First-principles data

gaseous Fe(iPr-amd)3, iPr-amd: N,N'-diisopropylacetamidinato by ωB97M(2)//PBE0-D3(BJ) (remark: a ground state's spin is unsure) -> energy of the doublet relative to the sextet -45.3 kJ/mol, energy of the quartet relative to the sextet 24.0 kJ/mol